Simulation summary

With PBEsol on HSE06 geometries, we obtain for Sb on Ge's site next to a vacancy of Ge in diamond-cubic Ge (Fd-3m) (at the measured lattice, charge 0, spin 1/2, about Cs symmetry, nucleus: Sb with 3 Ge at 2.64 to 2.66 Å, part of the defect, 3.56 Å from the atom with the most spin) (remark: another electronic state than HSE06's; the isotropic part lacks core polarization; in a test radical the isotropic part was over 25% off the all-electron value) an A_iso(¹²¹Sb) of 282 MHz and an axial component (A∥ − A_iso)/2 of the antimony-121 hyperfine tensor of -10.9 MHz.
With HSE06, we obtain for a nearest-neighbor Au_Si–Sb_Si pair in silicon (Si) (charge -1, spin 1/2, about Cs symmetry, nucleus: Sb with 3 Si at 2.53 Å and 1 Au at 2.64 Å, part of the defect, 2.64 Å from the atom with the most spin) (remark: the isotropic part lacks core polarization) an A_iso(¹²¹Sb) of -92.9 MHz and an axial component (A∥ − A_iso)/2 of the antimony-121 hyperfine tensor of -1.58 MHz.